[ωB97X-D3(BJ)] gaseous IrS2⁺, singlet, rearranged, cation of: iridium disulfide (remark: a ground state's spin is unsure): Hirshfeld partial charge on iridium = 0.46 e, Hirshfeld net atomic charge on each sulfur = 0.27 e
[r2SCAN-D4//ωB97X-D3(BJ)] gas-phase dissociative ionization e⁻ + Cu(acac)(OH2) → Cu(acac) + H2O⁺ + 2 e⁻, acac: acetylacetonato (remark: not checked against measurements): thermodynamic energy threshold E_thr at 0 K = 13.15 eV
[rev-vdW-DF2] the reaction CH2OH* → CH2* + OH* on Si-terminated PtSi(011) (axes b < a < c) (remark: this method missed its lab check): transition-state energy relative to the adsorbed reactant = 0.62 eV
[rev-vdW-DF2//PBE0-D3(BJ)] gas-phase reaction Al(CH3CH(CH3)O)(N(CH3)2)2 → Al(N(CH3)2)2(CH3CHO) + CH3 (remark: not checked against measurements): 298 K enthalpy of reaction = 343.2 kJ mol⁻¹